LaNi4Al (P6/mmm): calculated and measured properties

Formation energy. Measurements give -58.6 kcal/mol, or -0.424 eV/atom (formation enthalpy, aluminum solution calorimetry) and -246.8 kJ/mol, or -0.4263 eV/atom (formation enthalpy, 298 K). Calculations give -0.365 eV/atom with a learned potential, on a structure that the potential relaxed and DFT didn't, by a learned potential, on a structure that it relaxed and DFT didn't.